First-principles data

With HISS, we obtain for H interstitial in amorphous Ga-Sn-O (Ga:Sn = 1:1) (averaged across sites) (remark: a learned potential made the glass; not checked against measurements; leaves out levels buried in the valence band, so may be too shallow; some of its traps are shallow in r2SCAN, and may ionise in a larger cell) an occupied Kohn-Sham defect eigenvalue with respect to the CBM at charge -1, OH group beside two trapped electrons of -1.44 eV.
With DD-PBE0, we obtain for an O vacancy capturing one H in amorphous Sn-Zn-O (Sn:Zn = 1:1) (averaged across sites) (remark: a learned potential made the glass; not checked against measurements; leaves out levels buried in the valence band, so may be too shallow; some of its traps are shallow in r2SCAN, and may ionise in a larger cell) an ε_def − E_CBM (occupied Kohn-Sham level), q = -1 of -1.70 eV.
With HSE, we obtain for oxygen vacancy in amorphous mixed In–W oxide, metal ratio In:W = 5:1 (O site coordinated to 4 In, mean of 7 sites) (remark: a learned potential made the glass; probably too shallow; leaves out levels buried in the valence band) an ε_def − E_CBM (occupied Kohn-Sham level), q = 0 of -1.66 eV.
With HISS, we obtain for oxygen vacancy in amorphous mixed In–Sn oxide, metal ratio In:Sn = 5:1 (averaged across sites) (remark: a learned potential made the glass; leaves out levels buried in the valence band, so may be too shallow; some of its traps are shallow in r2SCAN, and may ionise in a larger cell) an ε_def − E_CBM (occupied Kohn-Sham level), q = 0 of -1.10 eV.
Calculations on an O vacancy holding one H in amorphous SnO2 (mean over sites) with DD-PBE0 (remark: a learned potential made the glass; not checked against measurements; leaves out levels buried in the valence band, so may be too shallow; some of its traps are shallow in r2SCAN, and may ionise in a larger cell) yield an ε_def − E_CBM (occupied Kohn-Sham level), q = -1 of -1.36 eV.
Calculations on hydrogen-occupied oxygen vacancy (one H) in a-In-Si-Zn-O, metal atomic ratio In:Si:Zn = 3:1:2 (averaged across sites) with r²SCAN (remark: a learned potential made the glass; not checked against measurements; leaves out levels buried in the valence band, so may be too shallow; some of its traps are shallow in r2SCAN, and may ionise in a larger cell) yield an ε_def − E_CBM (occupied Kohn-Sham level), q = -1 of -0.28 eV.
With HISS, we obtain for oxygen vacancy in amorphous mixed In–Si oxide, metal ratio In:Si = 14:1 (averaged across sites) (remark: a learned potential made the glass; leaves out levels buried in the valence band, so may be too shallow; some of its traps are shallow in r2SCAN, and may ionise in a larger cell) an ε_def − E_CBM (occupied Kohn-Sham level), q = 0 of -1.27 eV.
Calculations on hydrogen-occupied oxygen vacancy (one H) in a-In-Ga-Sn-O, metal atomic ratio In:Ga:Sn = 1:1:1 (averaged across sites) with HSE06 (relaxed in HSE06) (remark: a learned potential made the glass; not checked against measurements; leaves out levels buried in the valence band, so may be too shallow; some of its traps are shallow in r2SCAN, and may ionise in a larger cell) yield an ε_def − E_CBM (occupied Kohn-Sham level), q = -1 of -0.97 eV.